{"formula": "WMoGeSi3", "sg": "#99", "case": "neutral Mo antisite on the W site, 24-site supercell, all Δμ = 0 relative to the elemental phases", "xc": "optB88-vdW", "remark": "doubtful: it includes the strain energy of another functional's geometry", "defect formation enthalpy ΔH_f [eV]": -0.5}
{"formula": "Ti2Mo2S7Te", "sg": "#156", "case": "neutral Mo antisite on the Ti site (6-fold site), 36-site supercell, all Δμ = 0 relative to the elemental phases", "xc": "HSE06+D3(BJ)", "remark": "doubtful: it includes the strain energy of another functional's geometry", "defect formation enthalpy ΔH_f [eV]": 2.0}
{"formula": "BeCdGe2As4", "sg": "I-4", "case": "neutral As-on-Cd antisite, 32-atom cell, from the pure elements", "xc": "PET-OMat-S (machine-learned potential)", "defect formation enthalpy ΔH_f [eV]": 1.4}
{"formula": "Ti4InBiN2", "sg": "#187", "case": "neutral Bi antisite on the Ti site (site 2 of 2), 32-site supercell, all Δμ = 0 relative to the elemental phases", "xc": "DFT-HSE06", "remark": "doubtful: it includes the strain energy of another functional's geometry", "defect formation enthalpy ΔH_f [eV]": 5.1}
{"formula": "InGa3P2Sb2", "sg": "#115", "case": "neutral P antisite on the In site, 32-site supercell, all Δμ = 0 relative to the elemental phases", "xc": "DFT (LDA)", "remark": "doubtful: it includes the strain energy of another functional's geometry", "defect formation enthalpy ΔH_f [eV]": 2.3}
{"formula": "Li2MgGeTe4", "sg": "#82", "case": "neutral Ge monovacancy, 32-site supercell, all Δμ = 0 relative to the elemental phases", "xc": "MACE-MPA-0 (machine-learned potential)", "defect formation enthalpy ΔH_f [eV]": 2.5}
{"formula": "Mg2RuH6", "sg": "#225", "case": "neutral Ru monovacancy, 72-site supercell, all Δμ = 0 relative to the elemental phases", "xc": "DFT-r2SCAN", "remark": "doubtful: it includes the strain energy of another functional's geometry", "defect formation enthalpy ΔH_f [eV]": 7.8}
{"formula": "CoAl2", "sg": "P4/mmm", "case": "neutral Al-on-Co antisite, 24-atom cell, Al-rich", "xc": "BEEF-vdW", "defect formation enthalpy ΔH_f [eV]": 1.3}
{"formula": "ScIn2AlO6", "sg": "#146", "case": "neutral Al antisite on the In site (site 2 of 2), 40-site supercell, all Δμ = 0 relative to the elemental phases", "xc": "DFT (LDA)", "remark": "doubtful: it includes the strain energy of another functional's geometry", "defect formation enthalpy ΔH_f [eV]": -3.0}
{"formula": "Ga2B5N6As", "sg": "Cm", "case": "neutral B vacancy (site 3 of 5), 42-atom cell, from the pure elements", "xc": "DFT-HSE06", "remark": "doubtful: it includes the strain energy of another functional's geometry", "defect formation enthalpy ΔH_f [eV]": 3.2}
{"formula": "Rh5GaS8", "sg": "#119", "case": "neutral O interstitial defect, 28-site supercell, all Δμ = 0 relative to the elemental phases", "xc": "DFT-r2SCAN", "defect formation enthalpy ΔH_f [eV]": -0.9}
{"formula": "SrLa2Rh9", "sg": "#166", "case": "neutral Rh monovacancy (site 1 of 3), 36-site supercell, all Δμ = 0 relative to the elemental phases", "xc": "PET-OMAD-S (machine-learned potential)", "defect formation enthalpy ΔH_f [eV]": 1.2}
{"formula": "Ag3Al5", "sg": "P2/m", "case": "neutral Al-on-Ag antisite (next to 5 Ag and 7 Al), 32-atom cell, Ag-rich", "xc": "PET-OMAD-S (machine-learned potential)", "defect formation enthalpy ΔH_f [eV]": 0.5}
{"formula": "HfIr2In", "sg": "#139", "case": "neutral Hf monovacancy, 32-site supercell, all Δμ = 0 relative to the elemental phases", "xc": "PET-OMat-S (machine-learned potential)", "defect formation enthalpy ΔH_f [eV]": 4.2}
{"formula": "ordered ScSe0.5S0.5", "sg": "#194", "case": "neutral Se monovacancy, 32-site supercell, all Δμ = 0 relative to the elemental phases", "xc": "DFT (LDA)", "remark": "doubtful: it includes the strain energy of another functional's geometry", "defect formation enthalpy ΔH_f [eV]": 4.6}
{"formula": "ordered Ga0.75Al0.25Se", "sg": "#186", "case": "neutral Se monovacancy (site 2 of 4), 48-site supercell, all Δμ = 0 relative to the elemental phases", "xc": "optB88-vdW", "remark": "doubtful: it includes the strain energy of another functional's geometry", "defect formation enthalpy ΔH_f [eV]": 3.2}
{"formula": "HfGe3O8", "sg": "#12", "case": "neutral O monovacancy (site 3 of 3), 36-site supercell, all Δμ = 0 relative to the elemental phases", "xc": "vdW-DF2", "remark": "doubtful: it includes the strain energy of another functional's geometry", "defect formation enthalpy ΔH_f [eV]": 4.4}
{"formula": "ordered W0.5Mo0.5Rh", "sg": "#25", "case": "neutral W monovacancy, 32-site supercell, all Δμ = 0 relative to the elemental phases", "xc": "WC", "remark": "doubtful: it includes the strain energy of another functional's geometry", "defect formation enthalpy ΔH_f [eV]": 3.1}
{"formula": "TaNb3N4", "sg": "Amm2", "case": "neutral Ta-on-Nb antisite (site 2 of 3), 24-atom cell, from the pure elements", "xc": "SevenNet-l3i5 (machine-learned potential)", "defect formation enthalpy ΔH_f [eV]": -0.2}
{"formula": "TiPd5Si", "sg": "#123", "case": "neutral Pd interstitial, 28-site supercell, all Δμ = 0 relative to the elemental phases", "xc": "r2SCAN+SOC", "remark": "doubtful: it includes the strain energy of another functional's geometry", "defect formation enthalpy ΔH_f [eV]": 1.4}
{"formula": "Y5Ru4Ga", "sg": "#123", "case": "neutral Y monovacancy (13-fold site), 40-site supercell, all Δμ = 0 relative to the elemental phases", "xc": "DFT-r2SCAN", "defect formation enthalpy ΔH_f [eV]": 3.4}
{"formula": "Pb6SnSe4Te3", "sg": "#8", "case": "neutral Te monovacancy (site 3 of 3), 42-site supercell, all Δμ = 0 relative to the elemental phases", "xc": "DFT-r2SCAN", "defect formation enthalpy ΔH_f [eV]": 2.2}
{"formula": "BaMgO2", "sg": "#152", "case": "neutral Ba monovacancy, 36-site supercell, all Δμ = 0 relative to the elemental phases", "xc": "DFT-r2SCAN", "defect formation enthalpy ΔH_f [eV]": 8.5}
{"formula": "ZrNbB2", "sg": "Amm2", "case": "neutral Nb-on-Zr antisite, 28-atom cell, from the pure elements", "xc": "DFT-HSE06", "remark": "doubtful: it includes the strain energy of another functional's geometry", "defect formation enthalpy ΔH_f [eV]": -0.2}
{"formula": "Zr3RhGa5", "sg": "P31m", "case": "neutral Ga-on-Zr antisite, 27-atom cell, from the pure elements", "xc": "optPBE-vdW", "remark": "doubtful: it includes the strain energy of another functional's geometry", "defect formation enthalpy ΔH_f [eV]": 1.9}
{"formula": "ordered InP0.75As0.25", "sg": "#156", "case": "neutral In monovacancy (site 4 of 4), 32-site supercell, all Δμ = 0 relative to the elemental phases", "xc": "AM05", "remark": "doubtful: it includes the strain energy of another functional's geometry", "defect formation enthalpy ΔH_f [eV]": 3.9}
{"formula": "Ta3Sn", "sg": "#123", "case": "neutral Ta monovacancy (site 1 of 2), 32-atom supercell, Sn-rich conditions", "xc": "PET-OMat-S (machine-learned potential)", "defect formation enthalpy ΔH_f [eV]": 2.3}
{"formula": "CsCu4S3", "sg": "P4/mmm", "case": "neutral Cs vacancy, 32-atom cell, from the pure elements", "xc": "DFT-r2SCAN", "defect formation enthalpy ΔH_f [eV]": 2.6}
{"formula": "YNiGa", "sg": "#62", "case": "neutral Ga monovacancy, 24-site supercell, all Δμ = 0 relative to the elemental phases", "xc": "DFT-HSE06", "remark": "doubtful: it includes the strain energy of another functional's geometry", "defect formation enthalpy ΔH_f [eV]": 2.3}
{"formula": "WMn2", "sg": "#227", "case": "neutral W antisite on the Mn site, 24-atom supercell, W-rich conditions", "xc": "DFT-r2SCAN", "defect formation enthalpy ΔH_f [eV]": 1.2}
{"formula": "TiTaB3", "sg": "#63", "case": "neutral Ta monovacancy, 50-site supercell, all Δμ = 0 relative to the elemental phases", "xc": "DFT-HSE06", "remark": "doubtful: it includes the strain energy of another functional's geometry", "defect formation enthalpy ΔH_f [eV]": 5.2}
{"formula": "Mn7Fe", "sg": "#225", "case": "neutral Fe monovacancy, 32-atom supercell, Mn-rich conditions", "xc": "PET-OMat-S (machine-learned potential)", "defect formation enthalpy ΔH_f [eV]": 2.4}